First-principles data

## TiTaNbIr (space group F-43m), neutral Ti vacancy, 32-atom cell, from the pure elements
DFT-PBEsol results
defect formation energy: 3.98 eV